First-principles data

With DFT-PBEsol, we obtain for an atomically thin sheet of WS2 (biaxial in-plane strain ε = +0.5%) an ionization potential of 5.8 eV.
With WC, we obtain for a sheet of SnO an ionization potential of 5.5 eV.